With HISS + transition-state theory with a kT/h prefactor, we obtain for an O vacancy close to the o-Hf0.5Zr0.5O2(100)/a-Al2O3 heterointerface (2.3 Å into the amorphous Al2O3 from interface 1, total charge 0, reaction: the O vacancy + H2 → 2 H on its cations) (remark: one path at one site in one model; not checked against measurements) a log10 of the zero-point-corrected forward rate per second (at 125 °C) of 1.5, a log10 of the zero-point-corrected forward rate per second (at 400 °C) of 6.4, a log10 of the zero-point-corrected reverse rate per second (at 125 °C) of -15.3 and a log10 of the zero-point-corrected reverse rate per second (at 400 °C) of -3.5.
With r²SCAN+rVV10 + transition-state theory with a kT/h prefactor, we obtain for an N dangling bond (backed by three Si) near the interface of Si3N4 on Si(111) (5.2 Å into the amorphous Si3N4 from interface 1, total charge 0, reaction: N-H + H′2 → N-H′ + HH′) (remark: one path at one site in one model; not checked against measurements) a log10 of the zero-point-corrected forward rate per second (at 125 °C) of -4.8, a log10 of the zero-point-corrected forward rate per second (at 400 °C) of 2.7, a log10 of the zero-point-corrected reverse rate per second (at 125 °C) of -4.8 and a log10 of the zero-point-corrected reverse rate per second (at 400 °C) of 2.7.
With HSE06+D3(BJ) + transition-state theory with a kT/h prefactor, we obtain for an O(Hf)2 dangling-bond defect near the a-HfO2/ML-MoS2 interface (1.2 Å into the amorphous HfO2 from interface 1, total charge 0, reaction: O-H → bare O + H on a nearby anion) (remark: one path at one site in one model; not checked against measurements) a log10 of the zero-point-corrected forward rate per second (at 125 °C) of 2.5 and a log10 of the zero-point-corrected forward rate per second (at 400 °C) of 7.0.
With RPBE + transition-state theory with a kT/h prefactor, we obtain for a normal Ga–O bond near the Al2O3/Al0.25Ga0.75N interface on the (0001) face (0.1 Å into the amorphous Al2O3 from interface 1, the Ga face, (0001), of Al0.25Ga0.75N against Al2O3, total charge 0, reaction: Ga-O + H2 → Ga-H + H-O) (remark: one path at one site in one model; not checked against measurements) a log10 of the zero-point-corrected forward rate per second (at 125 °C) of -1.7, a log10 of the zero-point-corrected forward rate per second (at 400 °C) of 4.5, a log10 of the zero-point-corrected reverse rate per second (at 125 °C) of 6.8 and a log10 of the zero-point-corrected reverse rate per second (at 400 °C) of 9.5.
With RPBE + transition-state theory with a kT/h prefactor, we obtain for a Ge•(Si₂Ge) dangling bond near the relaxed Si0.25Ge0.75(001)/SiO2 boundary (0.9 Å into the Si0.25Ge0.75 from interface 1, total charge 0, reaction: Ge• + H2O → Ge-OH + H) (remark: one path at one site in one model; the released atom ends up bonded, not free; not checked against measurements) a log10 of the zero-point-corrected forward rate per second (at 125 °C) of 3.9 and a log10 of the zero-point-corrected forward rate per second (at 400 °C) of 7.8.
With r²SCAN + transition-state theory with a kT/h prefactor, we obtain for the •As(Ga2As) dangling bond near the Al2O3/GaAs(001) interface with As termination (1.2 Å into the GaAs from interface 1, the upper As-terminated (001) face of GaAs against Al2O3, total charge -1, reaction: As-H + H in a bond of the channel → bare As + H2) (remark: one path at one site in one model; the bonds that change differ from those named; not checked against measurements) a log10 of the zero-point-corrected forward rate per second (at 125 °C) of -3.8, a log10 of the zero-point-corrected forward rate per second (at 400 °C) of 3.3, a log10 of the zero-point-corrected reverse rate per second (at 125 °C) of -2.5 and a log10 of the zero-point-corrected reverse rate per second (at 400 °C) of 4.0.
Calculations on a single O vacancy near where HfO2 meets the Ga-terminated (001) face of GaAs (0.1 Å into the GaAs from interface 1, the upper cation-terminated (001) face of GaAs against HfO2, total charge 0, reaction: the O vacancy + H2 → 2 H on its cations) with HSE06 + transition-state theory with a kT/h prefactor (remark: one path at one site in one model; not checked against measurements) yield a log10 of the zero-point-corrected forward rate per second (at 125 °C) of -5.7 and a log10 of the zero-point-corrected forward rate per second (at 400 °C) of 2.1.
With HISS + transition-state theory with a kT/h prefactor, we obtain for a regular Sn-O bond near the interface of amorphous SiO2 on rutile SnO2(101) (0.8 Å into the rutile SnO2 from interface 1, total charge 0, reaction: Sn-O + H2 → Sn-H + H-O) (remark: one path at one site in one model; the bonds that change differ from those named; not checked against measurements) a log10 of the zero-point-corrected forward rate per second (at 125 °C) of 4.0, a log10 of the zero-point-corrected forward rate per second (at 400 °C) of 7.8, a log10 of the zero-point-corrected reverse rate per second (at 125 °C) of -7.5 and a log10 of the zero-point-corrected reverse rate per second (at 400 °C) of 1.1.